With SevenNet-0 (machine-learned potential), we obtain for orthorhombic Ca2LaTaO6 in Pmm2, no. 25 (remark: without LO-TO splitting) a highest-frequency Γ mode without LO–TO splitting of 799 cm-1. With PET-OMat-S (machine-learned potential), we obtain for MnFeB8 in P2/m (remark: without LO-TO splitting) a highest-frequency Γ mode without LO–TO splitting of 901 cm-1. With GGA-PBEsol, we obtain for hexagonal Be3In in P-6m2, no. 187 (remark: without LO-TO splitting) a highest-frequency Γ mode without LO–TO splitting of 598 cm-1. Calculations on orthorhombic ordered Si0.5Sn0.5 in Pmma, no. 51 (-1% uniaxial strain along [010]) with DFT-LDA (remark: without LO-TO splitting) yield a highest-frequency Γ mode without LO–TO splitting of 409 cm-1. With GGA-PBEsol, we obtain for trigonal ordered Cd0.5Hg0.5S in P3m1, no. 156 (+0.8% biaxial strain in the (10-10) plane) (remark: without LO-TO splitting) a highest-frequency Γ mode without LO–TO splitting of 288 cm-1. With PET-OMat-S (machine-learned potential), we obtain for orthorhombic YScIn2N4 in Pmm2, no. 25 (remark: without LO-TO splitting) a highest-frequency Γ mode without LO–TO splitting of 555 cm-1. Calculations on trigonal SrMg2CO in P3m1, no. 156 (-1.6% biaxial strain in the (10-10) plane) with SevenNet-0 (machine-learned potential) (remark: without LO-TO splitting) yield a highest-frequency Γ mode without LO–TO splitting of 546 cm-1. With r2SCAN meta-GGA, we obtain for Mg2Pb in Fm-3m (remark: without LO-TO splitting) a highest-frequency Γ mode without LO–TO splitting of 216 cm-1.